First-principles data

pristine NiSi(010) in the Pnma setting with b as the smallest lattice parameter, surface Si atom (bonded to 4 Ni, and to S of the adsorbate; level with the adsorbate-free surface's top heavy atom) beside reacted MeSH (split into CH3S (on Si) and H (on Si)), θ = 0.89 nm⁻² / r2SCAN+rVV10 (remark: the thin slab distorts; the surface is metastable, as it has a lower form; other products may be lower) / length of the shortest silicon–nickel bond 2.27 Å / max. Si-Ni bond distance 2.35 Å / d(Si–S_ads) 2.33 Å
Ru(0001) at a terrace loading of 1.0 F/nm², etch step *RuO2F + *F → RuO2F2(g) (the Ru is an adatom, and takes F from the terrace), surface area of 1.01 nm² per cell / RPBE//r2SCAN+rVV10 (remark: not checked against measurements; a structure isn't fully relaxed) / reaction energy to the adsorbed product in its lowest form found 0.39 eV / energy to desorb the gaseous product from its lowest-energy adsorbed form found 2.85 eV